DFT results

rev-vdW-DF2 run on SiO2 (amorphous, surface OH: 4.1 nm⁻²), band of the twist of CH2 bonded to C and N (mixed with the umbrella of CH3 bonded to C; the higher in wavenumber of 2 such; one mode per cell) at the reacting site after the step O-H* + SiMe3(NEt2) → O-SiMe2(NEt2)* + CH4, cell area 1.5 nm² (remark: such values missed their lab check in r2SCAN+rVV10; one small patch, and a learned potential made the glass; the product may have lower forms) finished: ω_harm = 1336 1/cm